Calculated properties

crystal  system  functional  remark  result
perovskite CaTiO$_{3}$ supercell of 8 formula units with 1 Ti replaced by Sc and another 1 by Nb  stress-free P1 structure, lowest-energy arrangement identified  r2SCAN+rVV10  not checked against measurements  effective number of neighbours coordinating titanium 5.9; largest deviation of Ti from its ideal lattice site 0.09 Å; mean Nb–X distance (X = bonded atom) 1.975 Å; shortest Nb bond length 1.938 Å; effective number of neighbours coordinating niobium 6; largest deviation of Nb from its ideal lattice site 0.02 Å
alpha-cristobalite SiO$_{2}$ (101) surface, single silanol coverage 4.9 /nm²  reaction O-H* + CoCp2 → O-Co(C5H5)* + CpH (first ligand exchange), surface cell area 1.63 nm²  r2SCAN+rVV10  -  d(H–C) at the TS (bond formed) 1.40 Å; d(Co–O) at the TS (bond formed) 1.93 Å; transition-state interatomic distance of the O–H bond broken in the reaction 1.22 Å; TS bond length r(Co–C), shortest of 5 bonds broken in the reaction 2.16 Å; length of the longest of 5 scissile Co–C bonds in the TS geometry 3.43 Å; lower bound on the magnitude of the imaginary frequency at the transition state 1176 cm^-1